DFT results

amorphous Ga-Zn oxide (Ga:Zn = 1:2), Zn atom (bonded to 4 O; 3.36 Å from the defect) at an O vacancy (charge 0; the missing O was bonded to 1 Ga and 2 Zn; nearest metals Zn at 1.3 Å, Ga at 1.6 Å, Zn at 1.7 Å, Zn at 3.4 Å and Ga at 3.5 Å)
functional: r²SCAN
remark: such values missed their lab check; a learned potential made the glass
zinc-67 quadrupolar coupling C_Q: 27.7 MHz
electric-field-gradient (EFG) asymmetry η: 0.26